Computed values

Calculations on a neutral Ti-on-V antisite in TiVO3 (space group R32) (40-atom cell) with DFT (r2SCAN) yield a mean outward displacement of first-shell atoms from the defect site of -0.035 Å and a maximum change in position of a host atom of 0.047 Å. Calculations on a neutral O-site vacancy (V_O) (site 1 of 4) in monoclinic TiRu3O8 (space group P2/m) (48-atom cell) with DFT (r2SCAN) yield a mean outward displacement of first-shell atoms from the defect site of 0.096 Å and a maximum change in position of a host atom of 0.239 Å. Calculations on a neutral Zr-site vacancy (V_Zr) (6-fold site) in monoclinic Zr5GaSn2 (space group C2/c) (32-atom cell) with DFT (r2SCAN) yield a mean outward displacement of first-shell atoms from the defect site of -0.126 Å and a maximum change in position of a host atom of 0.235 Å. Calculations on a neutral S-site vacancy (V_S) in trigonal HfTaSSe3 (space group P3m1) (24-atom cell) with r2SCAN+D3(BJ) yield a mean outward displacement of first-shell atoms from the defect site of 0.418 Å and a maximum change in position of a host atom of 0.455 Å.